Relaxed structures from a DFT study of the aqueous equilibrium [Ni(C3H4N2)2(H2O)4]²⁺ ⇌ [Ni(C3H4N2)2(OH)(H2O)3]⁺ + H⁺; ligand, in any protonation state: imidazole

They can include metastable forms and fragments. Learned potentials proposed many of the starting structures.

A dissolved species (6 C, 15 H, 4 N, 1 Ni and 4 O atoms, charge +1, triplet), relaxed in B3LYP-D4 in a continuum of water:
30
pbc="F F F"
Ni -0.226 0.603 0.861
C 0.173 -3.412 -0.444
C -0.377 -2.155 -0.497
N 0.186 -1.374 0.493
C 1.059 -2.139 1.134
N 1.078 -3.377 0.594
H 0.005 -4.307 -1.037
H -1.129 -1.764 -1.177
H 1.682 -1.838 1.973
C -0.304 2.02 -3.148
C -0.804 1.937 -1.872
N 0.009 1.113 -1.121
C 0.983 0.704 -1.92
N 0.826 1.232 -3.153
H -0.641 2.555 -4.031
H -1.687 2.411 -1.45
H 1.798 0.037 -1.649
O -0.407 0.095 2.97
O -2.332 0.277 0.587
O -0.422 2.515 1.511
O 1.853 1.249 1.325
H 1.664 -4.149 0.905
H 1.442 1.071 -3.948
H -0.98 -0.669 3.141
H -0.83 0.838 3.431
H -2.836 0.992 1.009
H -2.645 -0.536 1.017
H -0.601 3.115 0.774
H 2.153 0.902 2.179
H 1.311 2.055 1.543

A dissolved species (6 C, 13 H, 4 N, 1 Ni and 3 O atoms, charge +1, triplet), relaxed in B3LYP-D4 in a continuum of water:
27
pbc="F F F"
Ni 1.293 -0.471 0.16
C -0.446 3.121 -1.241
C -0.323 2.092 -0.342
N 0.653 1.22 -0.784
C 1.113 1.71 -1.929
N 0.472 2.857 -2.234
H -1.09 3.996 -1.265
H -0.87 1.919 0.582
H 1.891 1.27 -2.55
C -2.244 -2.043 1.814
C -0.916 -1.701 1.865
N -0.554 -1.132 0.66
C -1.636 -1.128 -0.106
N -2.675 -1.672 0.56
H -2.906 -2.506 2.541
H -0.205 -1.823 2.678
H -1.702 -0.744 -1.122
O 2.691 -1.695 0.683
O 1.36 -1.451 -1.754
O 1.545 0.662 1.977
H 2.965 -1.593 1.604
H 0.757 1.168 2.234
H 0.529 -1.396 -2.254
H -3.618 -1.785 0.192
H 1.533 -2.401 -1.652
H 0.642 3.427 -3.061
H 1.741 0.099 2.744

A dissolved species (6 C, 15 H, 4 N, 1 Ni and 4 O atoms, charge +1, triplet), relaxed in B3LYP-D4 in a continuum of water:
30
pbc="F F F"
Ni 0.047 -0.141 0.044
C 0.7 -4.257 -0.542
C 0.27 -3.016 -0.981
N 0.469 -2.118 0.044
C 1.006 -2.852 1.047
N 1.167 -4.147 0.747
H 0.697 -5.208 -1.078
H -0.157 -2.716 -1.937
H 1.277 -2.415 2.01
C -0.175 4.099 -0.132
C 0.503 2.907 -0.189
N -0.387 1.87 0.025
C -1.579 2.424 0.209
N -1.487 3.767 0.121
H 0.152 5.129 -0.246
H 1.559 2.728 -0.369
H -2.509 1.895 0.403
O -1.939 -0.554 -0.666
O 2.017 0.319 0.762
O 0.75 0.021 -1.979
O -0.659 -0.273 2.069
H -2.261 4.42 0.227
H -2.132 -0.136 -1.521
H -2.055 -1.506 -0.819
H 2.019 0.842 1.579
H 2.505 -0.491 0.98
H 1.2 0.858 -2.177
H 1.394 -0.671 -2.198
H -1.355 0.366 2.293
H -1.037 -1.143 2.276

A dissolved species (6 C, 15 H, 4 N, 1 Ni and 4 O atoms, charge +1, triplet), relaxed in B3LYP-D4 in a continuum of water:
30
pbc="F F F"
Ni 0.577 -0.663 -0.604
C 2.133 1.471 2.728
C 2.019 0.354 1.937
N 1.142 0.62 0.905
C 0.731 1.87 1.064
N 1.31 2.415 2.156
H 2.711 1.673 3.626
H 2.506 -0.613 2.042
H 0.029 2.401 0.425
C -3.457 0.587 -1.029
C -2.221 0.26 -1.528
N -1.397 -0.113 -0.484
C -2.117 -0.016 0.625
N -3.367 0.404 0.333
H -4.372 0.925 -1.509
H -1.872 0.271 -2.557
H -1.773 -0.231 1.634
O 0.02 -1.991 -2.236
O 0.285 -2.263 0.804
O 2.474 -1.18 -1.108
O 1.167 0.818 -2.156
H 1.16 3.364 2.493
H -4.112 0.557 1.011
H 0.735 -2.635 -2.364
H -0.772 -2.522 -2.058
H -0.459 -2.834 0.553
H 1.059 -2.849 0.807
H 3.099 -0.92 -0.418
H 1.974 0.242 -2.071
H 0.784 0.6 -3.02

A dissolved species (6 C, 11 H, 4 N, 1 Ni and 2 O atoms, charge +1, singlet), relaxed in B3LYP-D4 in a continuum of water:
24
pbc="F F F"
Ni 1.233 -0.663 -0.345
C -0.206 3.132 -0.277
C 0.207 1.979 0.338
N 0.619 1.088 -0.636
C 0.456 1.682 -1.815
N -0.042 2.919 -1.628
H -0.594 4.066 0.12
H 0.235 1.73 1.395
H 0.681 1.253 -2.788
C -1.668 -0.841 0.162
C -2.54 -1.299 1.116
N -1.757 -1.835 2.114
C -0.463 -1.704 1.767
N -0.377 -1.104 0.583
H -1.875 -0.348 -0.783
H -3.625 -1.292 1.17
H 0.37 -2.043 2.378
O 1.923 -2.453 -0.01
O 2.816 -0.37 -1.235
H -0.258 3.582 -2.37
H -2.093 -2.26 2.977
H 2.715 -2.597 -0.557
H 1.315 -3.185 -0.211
H 2.927 0.563 -1.464

A dissolved species (6 C, 11 H, 4 N, 1 Ni and 2 O atoms, charge +1, singlet), relaxed in B3LYP-D4 in a continuum of water:
24
pbc="F F F"
Ni -1.29 0.127 0.61
C -0.195 -2.51 -2.279
C -1.031 -1.55 -1.768
N -0.558 -1.179 -0.523
C 0.536 -1.895 -0.282
N 0.778 -2.708 -1.326
H -0.207 -3.055 -3.219
H -1.922 -1.105 -2.202
H 1.156 -1.842 0.61
C 2.226 2.113 -0.068
C 1.125 1.413 -0.49
N 0.351 1.102 0.613
C 0.97 1.598 1.681
N 2.105 2.213 1.3
H 3.066 2.54 -0.609
H 0.84 1.116 -1.495
H 0.631 1.527 2.712
O -2.931 -0.704 0.665
O -2.07 1.427 1.831
H -1.964 2.359 1.575
H -2.906 -1.566 0.228
H -3.028 1.268 1.898
H 1.556 -3.363 -1.391
H 2.762 2.674 1.928

A dissolved species (6 C, 11 H, 4 N, 1 Ni and 2 O atoms, charge +1, singlet), relaxed in B3LYP-D4 in a continuum of water:
24
pbc="F F F"
Ni 1.07 -0.397 0.895
C 0.475 -0.96 -3.118
C 1.233 -0.557 -2.048
N 0.523 -0.805 -0.888
C -0.639 -1.343 -1.244
N -0.695 -1.45 -2.585
H 0.662 -0.939 -4.188
H 2.224 -0.109 -2.031
H -1.438 -1.648 -0.572
C -1.929 2.336 0.739
C -0.787 1.757 0.25
N -0.406 0.746 1.113
C -1.296 0.708 2.101
N -2.228 1.658 1.9
H -2.541 3.155 0.371
H -0.223 1.992 -0.648
H -1.292 0.024 2.945
O 1.708 -0.082 2.591
O 2.568 -1.634 0.732
H 3.248 -1.42 1.394
H 1.243 0.652 3.016
H -3.024 1.838 2.511
H 3.024 -1.689 -0.124
H -1.478 -1.834 -3.111

A dissolved species with 12 outer waters (6 C, 39 H, 4 N, 1 Ni and 16 O atoms, charge +1, triplet), relaxed in B3LYP-D4 in a continuum of water:
66
pbc="F F F"
Ni 0.365 0.081 0.42
C 1.272 -3.758 -1.17
C 0.628 -2.544 -1.18
N 1.034 -1.811 -0.086
C 1.907 -2.563 0.571
N 2.077 -3.748 -0.054
H 1.231 -4.608 -1.846
H -0.092 -2.154 -1.895
H 2.425 -2.288 1.487
C -0.043 1.443 -3.598
C -0.539 1.194 -2.34
N 0.473 0.701 -1.547
C 1.559 0.651 -2.308
N 1.287 1.091 -3.554
H -0.511 1.829 -4.499
H -1.544 1.344 -1.959
H 2.54 0.303 -1.995
O 0.223 -0.673 2.515
O -1.646 -0.691 0.208
O -0.335 1.892 1.105
O 2.383 0.722 0.735
H 2.707 -4.508 0.255
H 1.962 1.153 -4.335
H -0.277 -1.52 2.462
H -0.359 -0.045 3.002
H -2.28 -0.25 0.833
H -1.57 -1.598 0.577
H 0.439 2.469 1.17
H 2.665 0.533 1.659
H 2.445 1.698 0.603
O 0.412 4.305 -1.494
H 0.451 3.782 -2.311
H -0.449 4.044 -1.083
O -1.411 1.378 3.337
H -0.948 1.709 2.473
H -1.276 2.056 4.015
O -1.887 3.458 -0.202
H -1.298 2.808 0.34
H -2.13 4.162 0.417
O 2.423 3.394 0.154
H 2.517 4.054 0.857
H 1.692 3.728 -0.425
O -4.19 1.901 -0.314
H -4.003 1.154 -0.925
H -3.386 2.473 -0.352
O -1.408 -2.83 1.951
H -1.229 -3.781 1.918
H -2.317 -2.722 2.331
O 2.811 -0.261 3.283
H 1.862 -0.505 3.166
H 2.825 0.348 4.037
O -3.873 -2.128 2.869
H -3.865 -1.218 2.487
H -4.623 -2.575 2.448
O 3.097 1.293 -5.75
H 3.868 1.853 -5.566
H 3.477 0.442 -6.02
O -3.495 0.409 1.887
H -2.893 0.909 2.487
H -3.836 1.036 1.203
O -3.562 -0.436 -1.786
H -3.161 -0.274 -2.653
H -2.801 -0.614 -1.186
O 3.802 -5.878 0.756
H 3.636 -6.188 1.66
H 4.742 -5.635 0.752

A dissolved species with 12 outer waters (6 C, 39 H, 4 N, 1 Ni and 16 O atoms, charge +1, triplet), relaxed in B3LYP-D4 in a continuum of water:
66
pbc="F F F"
Ni -0.425 0.211 -0.066
C 0.71 -3.72 -1.095
C 0.011 -2.56 -1.373
N 0.166 -1.708 -0.302
C 0.932 -2.375 0.569
N 1.296 -3.599 0.149
H 0.819 -4.62 -1.7
H -0.578 -2.286 -2.246
H 1.233 -1.961 1.531
C -1.269 4.22 1.046
C -0.752 2.97 1.286
N -0.979 2.172 0.184
C -1.619 2.924 -0.703
N -1.812 4.168 -0.218
H -1.298 5.122 1.652
H -0.239 2.597 2.167
H -1.95 2.603 -1.687
O -2.362 -0.178 -0.912
O 1.467 0.723 0.834
O 0.44 0.773 -1.976
O -1.289 -0.271 1.865
H -2.285 4.941 -0.715
H -2.351 0.026 -1.877
H -2.624 -1.13 -0.81
H 1.4 0.671 1.818
H 2.206 0.124 0.556
H 0.953 1.593 -1.809
H 1.124 0.112 -2.271
H -2.178 0.158 1.87
H -1.47 -1.238 1.957
O -3.13 -2.731 -0.381
H -2.727 -2.854 0.513
H -2.62 -3.321 -0.957
O 0.781 0.513 3.471
H 1.144 -0.259 3.932
H -0.056 0.195 3.055
O -3.126 6.242 -1.666
H -3.923 6.589 -1.234
H -2.58 7.027 -1.831
O 2.228 2.679 -0.884
H 2.004 3.601 -0.686
H 1.929 2.157 -0.101
O -1.828 0.529 -3.497
H -0.953 0.747 -3.097
H -2.203 1.379 -3.773
O 3.537 -0.659 -0.212
H 4.247 0.012 -0.313
H 3.916 -1.517 0.086
O 4.864 1.694 -0.807
H 5.373 2.171 -0.135
H 3.993 2.152 -0.84
O 4.088 -3.309 0.4
H 3.127 -3.558 0.365
H 4.382 -3.559 1.289
O -0.178 -5.021 2.078
H 0.316 -5.141 2.903
H 0.478 -4.646 1.436
O -1.962 -2.93 2.114
H -2.597 -3.099 2.827
H -1.311 -3.678 2.154
O -3.717 0.89 1.266
H -4.5 0.349 1.448
H -3.42 0.615 0.369
O 2.387 -0.989 -2.657
H 1.897 -1.826 -2.567
H 2.86 -0.901 -1.791
